DFT results

## adsorbate-free Au(111) surface, ordered monolayer of the sulfonic acid C4H10O3S (R-SO3H → RSO3* + ½ H2, R = butyl), 3.92 molecules per nm², 2 per cell
optB88-vdW on rev-vdW-DF2 geometries results
remark: not checked against measurements; noisy by about 0.05 eV; without the herringbone reconstruction
work function Φ of the uncoated substrate: 5.51 eV

## bare CoSi2(111), ending in a Si-Co-Si trilayer, ordered monolayer of the amine C4H11N (R-NH2 → RNH2*, R = butyl), 5.47 molecules per nm², 2 per cell
optB88-vdW on rev-vdW-DF2 geometries results
remark: not checked against measurements; noisy by about 0.05 eV
work function Φ of the uncoated substrate: 5.31 eV

## adsorbate-free Rh(111) surface, ordered monolayer of the amine C18H39N (R-NH2 → RNH2*, R = octadecyl), 4.6 molecules per nm², 2 per cell
optB88-vdW on rev-vdW-DF2 geometries results
remark: not checked against measurements; noisy by about 0.05 eV
work function Φ of the uncoated substrate: 5.46 eV

## pristine RuO2(110), ordered monolayer of the phosphonic acid C4H11O3P (R-PO(OH)2 → RPO3H* + H*, R = butyl, H* on a surface anion), 2.55 molecules per nm², 1 per cell
optB88-vdW on rev-vdW-DF2 geometries results
remark: not checked against measurements; r2SCAN+rVV10's magnetism here may be an artefact; noisy by about 0.05 eV
work function Φ of the uncoated substrate: 5.75 eV

## adsorbate-free Al(111) surface, ordered monolayer of the carboxylic acid C7HF5O2 (R-COOH → RCOO* + ½ H2, R = pentafluorophenyl), 3.63 molecules per nm², 2 per cell
BEEF-vdW on rev-vdW-DF2 geometries results
remark: not checked against measurements
work function Φ of the uncoated substrate: 4.28 eV

## adsorbate-free W(110) surface, ordered monolayer of the carboxylic acid C7HF5O2 (R-COOH → RCOO* + ½ H2, R = pentafluorophenyl), 4.04 molecules per nm², 2 per cell
optB88-vdW on rev-vdW-DF2 geometries results
remark: not checked against measurements; noisy by about 0.05 eV
work function Φ of the uncoated substrate: 5.06 eV

## adsorbate-free θ-phase TaN(0001) with Ta as the top layer, ordered monolayer of the carboxylic acid C19H38O2 (R-COOH → RCOO* + ½ H2, R = octadecyl), 3.84 molecules per nm², 2 per cell
optB88-vdW on rev-vdW-DF2 geometries results
remark: not checked against measurements; noisy by about 0.05 eV
work function Φ of the uncoated substrate: 5.26 eV

## adsorbate-free Ir(111) surface, ordered monolayer of the carboxylic acid C12H24O3 (R-COOH → RCOO* + ½ H2, R = 11-hydroxyundecyl), 5.24 molecules per nm², 1 per cell
rev-vdW-DF2 results
remark: not checked against measurements
work function Φ of the uncoated substrate: 5.79 eV

## adsorbate-free Pt(111) surface, ordered monolayer of the amine C6H7N (R-NH2 → RNH2*, R = phenyl), 5 molecules per nm², 2 per cell
BEEF-vdW on rev-vdW-DF2 geometries results
remark: not checked against measurements
work function Φ of the uncoated substrate: 5.92 eV

## adsorbate-free Ni(111) surface, ordered monolayer of the phosphonic acid C12H27O3P (R-PO(OH)2 → RPO3H* + ½ H2, R = dodecyl), 3.85 molecules per nm², 1 per cell
optB88-vdW on rev-vdW-DF2 geometries results
remark: not checked against measurements; noisy by about 0.05 eV
work function Φ of the uncoated substrate: 5.39 eV

## adsorbate-free Ti(0001) surface, ordered monolayer of the amine C8H19N (R-NH2 → RNH2*, R = octyl), 3.85 molecules per nm², 2 per cell
optB88-vdW on rev-vdW-DF2 geometries results
remark: not checked against measurements; r2SCAN+rVV10's magnetism here may be an artefact; noisy by about 0.05 eV
work function Φ of the uncoated substrate: 4.58 eV

## β-Mo2N, clean (001) surface, ordered monolayer of the carboxylic acid C5H10O2 (R-COOH → RCOO* + ½ H2, R = butyl), 3.69 molecules per nm², 2 per cell
rev-vdW-DF2 results
remark: not checked against measurements; r2SCAN+rVV10's magnetism here may be an artefact
work function Φ of the uncoated substrate: 4.13 eV

## adsorbate-free Cu(100) surface, ordered monolayer of the carboxylic acid C7HF5O2 (R-COOH → RCOO* + ½ H2, R = pentafluorophenyl), 3.94 molecules per nm², 2 per cell
optB88-vdW on rev-vdW-DF2 geometries results
remark: not checked against measurements; noisy by about 0.05 eV
work function Φ of the uncoated substrate: 4.83 eV

## adsorbate-free Ag(111) surface, ordered monolayer of the thiol C11H24OS (R-SH → RS* + ½ H2, R = 11-hydroxyundecyl), 5.56 molecules per nm², 2 per cell
r2SCAN+rVV10 on rev-vdW-DF2 geometries results
remark: not checked against measurements
work function Φ of the uncoated substrate: 4.53 eV

## pristine TiC(100), ordered monolayer of the carboxylic acid C9H18O2 (R-COOH → RCOO* + ½ H2, R = octyl), 5.36 molecules per nm², 1 per cell
optB88-vdW on rev-vdW-DF2 geometries results
remark: not checked against measurements; noisy by about 0.05 eV
work function Φ of the uncoated substrate: 4.69 eV

## pristine NiAl(110), ordered monolayer of the phosphonic acid C12H24F3O3P (R-PO(OH)2 → RPO3H* + ½ H2, R = 12,12,12-trifluorododecyl), 3.46 molecules per nm², 2 per cell
optB88-vdW on rev-vdW-DF2 geometries results
remark: not checked against measurements; noisy by about 0.05 eV
work function Φ of the uncoated substrate: 4.90 eV

## bare Pd(111), ordered monolayer of the amine C6H7N (R-NH2 → RNH2*, R = phenyl), 5.09 molecules per nm², 2 per cell
rev-vdW-DF2 results
remark: not checked against measurements; r2SCAN+rVV10's magnetism here may be an artefact
work function Φ of the uncoated substrate: 5.59 eV

## bare Nb(110), ordered monolayer of the carboxylic acid C13H26O2 (R-COOH → RCOO* + ½ H2, R = dodecyl), 5.21 molecules per nm², 2 per cell
BEEF-vdW on rev-vdW-DF2 geometries results
remark: not checked against measurements
work function Φ of the uncoated substrate: 4.68 eV

## bare tetragonal W2N(001), of the β-Mo2N type, ordered monolayer of the thiol C18H38S (R-SH → RS* + ½ H2, R = octadecyl), 3.64 molecules per nm², 2 per cell
optB88-vdW on rev-vdW-DF2 geometries results
remark: not checked against measurements; noisy by about 0.05 eV
work function Φ of the uncoated substrate: 4.24 eV

## pristine RuAl(110), ordered monolayer of the amine C8H19N (R-NH2 → RNH2*, R = octyl), 3.99 molecules per nm², 1 per cell
optB88-vdW on rev-vdW-DF2 geometries results
remark: not checked against measurements; r2SCAN+rVV10's magnetism here may be an artefact; noisy by about 0.05 eV
work function Φ of the uncoated substrate: 4.92 eV